Calculated properties

Formula & Symmetry & System & Method & Remark & Formation energy per atom [eV atom⁻¹] \\
\hline
W3CoNi4 & P4/mmm & - & SCAN & doubtful: it includes the strain energy of another functional's geometry & 0.08 \\
monoclinic Mg-Zr-Ga compound MgZrGa$_{6}$ & C2/m & C2/m order & DFT-r2SCAN & - & -0.25 \\
hexagonal Ti-Pt-Al compound Ti$_{2}$PtAl$_{3}$ & P6$_{3}$/mmc & - & WC & doubtful: it includes the strain energy of another functional's geometry & -0.68 \\
cubic Co-Sn compound Co$_{7}$Sn & Fm$\bar{3}$m & - & OFR2 & doubtful: it includes the strain energy of another functional's geometry & 0.14 \\
trigonal GeTi$_{4}$S$_{7}$Se$_{3}$ & P3m1 & - & SOGGA & doubtful: it includes the strain energy of another functional's geometry & -1.06 \\
LaOsSbO6 & P312 & - & DFT-r2SCAN & - & -2.07 \\
cubic Ti-Ir-Pd compound Ti$_{6}$IrPd & Pm$\bar{3}$ & - & SevenNet-l3i5 (machine-learned potential) & - & -0.49 \\
rhombohedral cadmium gallium bismuth oxide (Cd$_{2}$GaBiO$_{6}$) & R3 & - & vdW-DF2 & - & -1.33 \\